First-principles data

Q: What does r²SCAN+rVV10 give for ilmenite-type ZnSnO3 (R-3)?
A: The density is 6.81 g/cm³, the energy above competing phases is 47 meV/atom and the cohesive energy is 4.49 eV/atom.

Q: What does DFT (r2SCAN) give for Zn2Sn2Sb3As (C2)?
A: The density is 5.60 g/cm³, the energy above competing phases is 11 meV/atom and the cohesive energy is 2.61 eV/atom.

Task: estimate the r²SCAN+rVV10 result for K3Ag3As2 (R-3m).
Answer: density 4.57 g/cm³, energy above competing phases -31 meV/atom and cohesive energy 2.72 eV/atom

Q: What does DFT (r2SCAN) give for Pt15GaSi24 (P3m1)?
A: The density is 9.51 g/cm³, the energy above competing phases is 51 meV/atom, the cohesive energy is 5.48 eV/atom and the states at Fermi level is 0.23 per eV per atom.